Computed values

According to HSE06 hybrid DFT, KInSbH (R3m, No. 160) has a calculated min. direct gap of 1.438 eV. According to TM, Sr6InAl (I4/mmm, No. 139) has an average DOS within approximately ±0.2 eV of the Fermi level of 0.991 states/eV per atom. At the MS-B86bl level, a (110)-oriented MnAgAl2 surface (P4/mmm, No. 123) (3.9 Å film) shows a magnetic moment of 0.85 μB/atom. According to DFT (PBEsol), Ca3Cu4Si2 (C2/m, No. 12) has a heat of formation of -0.29 eV per atom. According to r²SCAN+rVV10, MnRhIrSi (F-43m, No. 216) has a magnetic moment of 1.25 μB/atom. According to M05-2X, Ga2Al2As3Sb (Cmm2, No. 35) has a calculated band-gap energy of 3.15 eV. At the DFT-LDA level, Sb substituting for Sn (10-fold site) in Pd2AgSn4 (R-3m) (1 in 16) (remark: doubtful: it includes the strain energy of another functional's geometry) shows a substitutional energy of 0.28 eV. According to r²SCAN+rVV10, a neutral germanium monovacancy (V(Ge)) (site 3 of 4) in Pt4Ni4Ge5Si3 (Cm, No. 8) (32-atom cell) has an average DOS within approximately ±0.4 eV of the Fermi level of 0.316 states/eV per atom. At the DFT (PBEsol) level, Sn2Si2CGe3 (Cmm2) shows an incompressibility of 79 GPa. According to r²SCAN+rVV10, the (010) face of BaCoO3 (barium cobaltite) (Cmcm, No. 63) (9.6 Å film) has a magnetic moment of 0.60 μB/atom. According to DFT (PBEsol), RhCo2Ni (P4mm, No. 99) has a magnetic moment of 1.12 μB/atom. According to HSE06 hybrid DFT, YbRhIn5 (P4/mmm) (remark: doubtful) has an average DOS within approximately ±0.4 eV of the Fermi level of 0.331 states/eV per atom. According to DFT (PBEsol), aluminum replacing iron (Al(Fe)) in WFe2Ni (P4/mmm, No. 123) (1 in 16) has an average DOS within approximately ±0.4 eV of the Fermi level of 0.867 states/eV per atom, a spin polarization near EF of -10.64 %, a total spin moment ms of the cell of 6.069 Bohr magnetons and a highest spin moment of any atom of 0.994 Bohr magnetons. At the HSE06 hybrid DFT level, Ta7BiGa4C4 (P-6m2, No. 187) (middle pair) shows an average DOS within approximately ±0.4 eV of the Fermi level of 0.307 states/eV per atom. At the r2SCAN meta-GGA level, a neutral Ni vacancy in IrPdNi2Si2 (P4mm) (24-atom cell) shows a mean radial shift ⟨Δr⟩ of the defect's first neighbours (negative if inward) of -0.051 Å and a maximum host-atom displacement of 0.142 Å. According to r2SCAN meta-GGA, a (100)-oriented tetragonal Heusler FeRh2Sn surface (8.2 Å film) has a magnetic moment of 1.06 μB/atom.